First-principles data

LDA run on HfSiO4 (space group P2, No. 3) (remark: doubtful) finished: m_h* (harmonic average over directions) = 2.146 mₑ
PBE run on Mg2CdZnS4 (space group Pm) finished: theoretical bandgap energy = 2.19 eV